Calculated properties

compound & symmetry & system & lab value & method & remark & bulk modulus [GPa] \\
\hline
trigonal Au$_{2}$InSn & P$\bar{3}$m1, no. 164 & 2/2 superlattice & - & GGA-PBEsol & doubtful: differences from other cells or methods may come from unequal k-meshes, smearings or other settings & 91 \\
rhombohedral ordered Al$_{0.5}$Ga$_{0.5}$N & R3m, no. 160 & 1/1 superlattice & - & DFT-LDA & - & 206 \\
trigonal ordered In$_{0.5}$Ga$_{0.5}$As & P3m1, no. 156 & 1/1 superlattice & - & MACE-MPA-0+D3(BJ) (machine-learned potential) & - & 58 \\
2H-SiC & P63mc & - & SiC (phase not stated): bulk modulus 210 GPa (polycrystal, 298 K) & MACE-MPA-0 (machine-learned potential) & - & 218 \\
orthorhombic Ti$_{2}$In & Cmcm, no. 63 & - & - & PET-OMat-S (machine-learned potential) & - & 100 \\
orthorhombic CoAgPtNiAl$_{4}$ & Pmmm, no. 47 & 1/1 superlattice & - & MACE-MPA-0 (machine-learned potential) & - & 162 \\
K2Al2SeS3 & Cm & - & - & GGA-PBEsol & - & 55 \\
rhombohedral Hf$_{3}$Ti$_{3}$Te$_{4}$Se$_{2}$ & R32, no. 155 & 1/1 superlattice & - & PET-MAD-S 1.6 (machine-learned potential) & - & 104 \\
Mg2La3Ga & Cmmm & - & - & SevenNet-l3i5 (machine-learned potential) & - & 38 \\
orthorhombic ordered Hf$_{0.5}$Ti$_{0.5}$Cr$_{2}$ & Pmma, no. 51 & 2/2 superlattice & - & HSE & - & 220 \\
orthorhombic Nb$_{5}$RuSiGe & Pmm2, no. 25 & 1/1 superlattice & - & GGA-PBEsol & - & 210 \\
orthorhombic Hf$_{4}$RuRh$_{3}$ & Amm2, no. 38 & - & - & PET-OMat-S (machine-learned potential) & - & 178 \\